First-principles data

Task: estimate the LDA result for the Fe-Co-Al compound Fe₄Co₅Al₃ (Imm2) (remark: doubtful: it includes the strain energy of another functional's geometry).
Answer: energy of mixing from Fe3Al and Co3Al in the Fm-3m structure -110.2 meV/atom